amorphous oxide with a metal composition of In:Ga:Zn = 5:1:3, O atom (neighbours Ga at 1.90 Å (which has 5 O), Zn at 2.16 Å (4 O), In at 2.16 Å (5 O), Zn at 2.17 Å (5 O); 2.49 Å from the defect) at an O vacancy (charge +2; the missing O was bonded to 3 In and 1 Ga; nearest metals In at 2.3 Å, In at 2.3 Å, Ga at 2.5 Å, In at 2.6 Å and In at 3.4 Å)
functional: r²SCAN with a full core hole
remark: such values missed their lab check; a learned potential made the glass
shift of the onset of the O K-edge absorption (relative to the same atom without the defect): -0.11 eV
shift of the centroid of the O K-edge absorption (relative to the same atom without the defect): -0.38 eV

amorphous phase of InGaZnO<sub>4</sub> (270 K/ps quench), O atom (neighbours Ga at 1.83 Å (which has 4 O), Ga at 1.87 Å (4 O), In at 2.16 Å (5 O); 2.41 Å from the defect) at an O vacancy (charge +2; the missing O was bonded to 3 In and 1 Ga; nearest metals In at 2.2 Å, In at 2.3 Å, Ga at 2.3 Å, In at 2.7 Å and In at 3.4 Å)
functional: LAK with a full core hole on r²SCAN geometries
remark: such values missed their lab check; a learned potential made the glass; the structure isn't a minimum in HSE06
shift of the onset of the O K-edge absorption (relative to the same atom without the defect): 0.29 eV
shift of the centroid of the O K-edge absorption (relative to the same atom without the defect): -0.16 eV

amorphous In-Ga-Zn oxide (In:Ga:Zn = 2:1:2), O atom (neighbours Zn at 1.93 Å (which has 4 O), In at 2.09 Å (5 O), In at 2.14 Å (6 O); 2.01 Å from the defect) at an O vacancy (charge +2; the missing O was bonded to 2 In and 2 Zn; nearest metals Zn at 1.8 Å, In at 2.3 Å, Zn at 2.9 Å, In at 2.9 Å and Zn at 3.2 Å)
functional: r²SCAN with half a core hole
remark: such values missed their lab check; a learned potential made the glass
shift of the onset of the O K-edge absorption (relative to the same atom without the defect): 0.05 eV
shift of the centroid of the O K-edge absorption (relative to the same atom without the defect): -0.16 eV

amorphous In-Ga oxide (In:Ga = 1:1), O atom (of a hydroxyl; neighbours In at 2.07 Å (which has 4 O), In at 2.18 Å (5 O); H at 0.981 Å; 0.98 Å from the defect) at interstitial H (charge +1; as a hydroxyl; nearest metals In at 2.6 Å, In at 2.7 Å, Ga at 2.8 Å, In at 2.8 Å and Ga at 2.9 Å)
functional: r²SCAN with a full core hole
remark: such values missed their lab check; a learned potential made the glass
shift of the onset of the O K-edge absorption (relative to the same atom without the defect): 2.60 eV
shift of the centroid of the O K-edge absorption (relative to the same atom without the defect): 1.15 eV

amorphous In-Ga-Zn oxide (In:Ga:Zn = 2:2:1), O atom (of a hydroxyl; neighbours Zn at 2.00 Å (which has 4 O), In at 2.18 Å (6 O); H at 0.976 Å; 0.98 Å from the defect) at interstitial H (charge +1; as a hydroxyl; nearest metals Zn at 2.4 Å, Zn at 2.4 Å, In at 2.7 Å, In at 3.4 Å and Ga at 3.5 Å)
functional: r²SCAN with a full core hole
remark: such values missed their lab check; a learned potential made the glass
shift of the onset of the O K-edge absorption (relative to the same atom without the defect): 1.85 eV
shift of the centroid of the O K-edge absorption (relative to the same atom without the defect): 0.62 eV

non-crystalline Ga<sub>2</sub>O<sub>3</sub>, O atom (neighbours Ga at 1.82 Å (which has 4 O), Ga at 1.87 Å (5 O), Ga at 1.94 Å (5 O); 3.14 Å from the defect) at an O vacancy (charge +2; the missing O was bonded to 3 Ga; nearest metals Ga at 1.8 Å, Ga at 2.2 Å, Ga at 2.4 Å, Ga at 2.4 Å and Ga at 3.2 Å)
functional: LAK with a full core hole on r²SCAN geometries
remark: such values missed their lab check; a learned potential made the glass; includes a lasting rearrangement of the glass
shift of the onset of the O K-edge absorption (relative to the same atom without the defect): 0.62 eV
shift of the centroid of the O K-edge absorption (relative to the same atom without the defect): 0.56 eV

amorphous In-Ga-O with In:Ga = 3:1, O atom (neighbours In at 2.14 Å (which has 5 O), In at 2.18 Å (6 O), In at 2.29 Å (4 O), In at 2.34 Å (6 O); 2.76 Å from the defect) at an O vacancy (charge 0; the missing O was bonded to 3 In; nearest metals In at 1.7 Å, In at 2.0 Å, In at 2.1 Å, In at 3.7 Å and In at 3.7 Å)
functional: LAK with a full core hole on r²SCAN geometries
remark: such values missed their lab check; a learned potential made the glass; the structure isn't a minimum in HSE06; it may ionize in a larger cell
shift of the onset of the O K-edge absorption (relative to the same atom without the defect): -0.09 eV
shift of the centroid of the O K-edge absorption (relative to the same atom without the defect): -0.07 eV

non-crystalline In<sub>2</sub>O<sub>3</sub>, O atom (neighbours In at 2.13 Å (which has 5 O), In at 2.24 Å (5 O), In at 2.29 Å (5 O), In at 2.52 Å (6 O); 2.71 Å from the defect) at an O vacancy (charge +2; the missing O was bonded to 3 In; nearest metals In at 2.2 Å, In at 2.4 Å, In at 2.6 Å, In at 3.2 Å and In at 3.6 Å)
functional: LAK with a full core hole on r²SCAN geometries
remark: such values missed their lab check; a learned potential made the glass
shift of the onset of the O K-edge absorption (relative to the same atom without the defect): 0.12 eV
shift of the centroid of the O K-edge absorption (relative to the same atom without the defect): 0.14 eV

amorphous In-Zn-O with In:Zn = 1:3, O atom (neighbours Zn at 1.98 Å (which has 4 O), In at 2.06 Å (5 O), Zn at 2.07 Å (4 O), In at 2.17 Å (5 O); 3.47 Å from the defect) at an O vacancy (charge +2; the missing O was bonded to 1 In and 3 Zn; nearest metals Zn at 1.7 Å, In at 2.0 Å, Zn at 2.6 Å, Zn at 3.1 Å and Zn at 3.2 Å)
functional: LAK with a full core hole on r²SCAN geometries
remark: such values missed their lab check; a learned potential made the glass
shift of the onset of the O K-edge absorption (relative to the same atom without the defect): -0.28 eV
shift of the centroid of the O K-edge absorption (relative to the same atom without the defect): 0.29 eV

amorphous oxide with a metal composition of In:Ga:Zn = 1:3:6, O atom (of a hydroxyl; neighbours Ga at 2.01 Å (which has 4 O), Zn at 2.07 Å (4 O), In at 2.27 Å (5 O); H at 1.013 Å; 1.01 Å from the defect) at interstitial H (charge +1; as a hydroxyl; nearest metals Ga at 2.4 Å, In at 2.6 Å, In at 2.6 Å, Zn at 2.7 Å and Zn at 2.9 Å)
functional: r²SCAN with half a core hole
remark: such values missed their lab check; a learned potential made the glass
shift of the onset of the O K-edge absorption (relative to the same atom without the defect): 2.01 eV
shift of the centroid of the O K-edge absorption (relative to the same atom without the defect): 1.32 eV

amorphous oxide with a metal composition of In:Ga:Zn = 1:3:2, O atom (neighbours Ga at 1.89 Å (which has 3 O), Zn at 1.98 Å (4 O), Zn at 2.06 Å (5 O), Zn at 2.08 Å (5 O); 2.72 Å from the defect) at an O vacancy (charge 0; the missing O was bonded to 3 Ga; nearest metals Ga at 1.4 Å, Ga at 1.6 Å, Ga at 3.3 Å, Zn at 3.3 Å and Zn at 3.3 Å)
functional: LAK with a full core hole on r²SCAN geometries
remark: such values missed their lab check; a learned potential made the glass
shift of the onset of the O K-edge absorption (relative to the same atom without the defect): -0.36 eV
shift of the centroid of the O K-edge absorption (relative to the same atom without the defect): 0.18 eV

amorphous oxide with a metal composition of In:Ga:Zn = 10:1:1, O atom (neighbours In at 2.11 Å (which has 6 O), In at 2.12 Å (6 O), In at 2.14 Å (5 O), In at 2.32 Å (6 O); 3.54 Å from the defect) at an O vacancy (charge +2; the missing O was bonded to 3 In; nearest metals In at 1.9 Å, In at 2.2 Å, In at 2.6 Å, In at 3.5 Å and In at 3.7 Å)
functional: r²SCAN with a full core hole
remark: such values missed their lab check; a learned potential made the glass; the structure isn't a minimum in HSE06; includes a lasting rearrangement of the glass
shift of the onset of the O K-edge absorption (relative to the same atom without the defect): 0.07 eV
shift of the centroid of the O K-edge absorption (relative to the same atom without the defect): -0.23 eV

amorphous oxide with a metal composition of In:Ga:Zn = 4:2:3, O atom (neighbours Ga at 1.82 Å (which has 4 O), Zn at 1.99 Å (5 O), In at 2.08 Å (6 O); 3.38 Å from the defect) at an O vacancy (charge 0; the missing O was bonded to 1 In and 2 Ga; nearest metals Ga at 1.5 Å, In at 1.7 Å, Ga at 2.9 Å, In at 3.0 Å and Zn at 3.2 Å)
functional: r²SCAN with a full core hole
remark: such values missed their lab check; a learned potential made the glass
shift of the onset of the O K-edge absorption (relative to the same atom without the defect): -0.26 eV
shift of the centroid of the O K-edge absorption (relative to the same atom without the defect): 0.20 eV

amorphous oxide with a metal composition of In:Ga:Zn = 1:1:4, O atom (neighbours Zn at 1.92 Å (which has 4 O), Zn at 1.95 Å (4 O), In at 2.15 Å (6 O); 2.3 Å from the defect) at an O vacancy (charge +2; the missing O was bonded to 2 In, 1 Ga and 1 Zn; nearest metals In at 1.9 Å, Zn at 2.0 Å, Ga at 2.4 Å, In at 2.6 Å and Zn at 3.2 Å)
functional: LAK with a full core hole on r²SCAN geometries
remark: such values missed their lab check; a learned potential made the glass
shift of the onset of the O K-edge absorption (relative to the same atom without the defect): 0.10 eV
shift of the centroid of the O K-edge absorption (relative to the same atom without the defect): -0.28 eV

amorphous oxide with a metal composition of In:Ga:Zn = 3:1:2, O atom (neighbours Ga at 1.83 Å (which has 4 O), Ga at 2.02 Å (4 O), Zn at 2.12 Å (4 O), In at 2.14 Å (5 O); 1.69 Å from the defect) at an O vacancy (charge +2; the missing O was bonded to 1 In, 1 Ga and 2 Zn; nearest metals Ga at 1.9 Å, In at 2.4 Å, Zn at 2.4 Å, Zn at 2.9 Å and Zn at 3.0 Å)
functional: r²SCAN with half a core hole
remark: such values missed their lab check; a learned potential made the glass; includes a lasting rearrangement of the glass
shift of the onset of the O K-edge absorption (relative to the same atom without the defect): 0.52 eV
shift of the centroid of the O K-edge absorption (relative to the same atom without the defect): 0.43 eV

amorphous In-Ga-Zn oxide (In:Ga:Zn = 4:1:1), hydroxyl's O at interstitial H (charge +1)
functional: r²SCAN with half a core hole
remark: such values missed their lab check; a learned potential made the glass; some sites aren't minima in HSE06; some sites include a lasting rearrangement of the glass
shift of the onset of the O K-edge absorption (relative to the same atom without the defect, mean over the 3 sites where it's bonded to 2 In): 2.05 eV
shift of the onset of the O K-edge absorption (relative to the same atom without the defect, mean over the 5 sites where it's bonded to 2 In and 1 Zn): 1.81 eV
shift of the onset of the O K-edge absorption (relative to the same atom without the defect, mean over the 5 sites where it's bonded to 3 In): 2.22 eV
shift of the centroid of the O K-edge absorption (relative to the same atom without the defect, mean over 16 sites): 1.49 eV
shift of the centroid of the O K-edge absorption (relative to the same atom without the defect, lowest of 16 sites): 1.05 eV
shift of the centroid of the O K-edge absorption (relative to the same atom without the defect, highest of 16 sites): 1.80 eV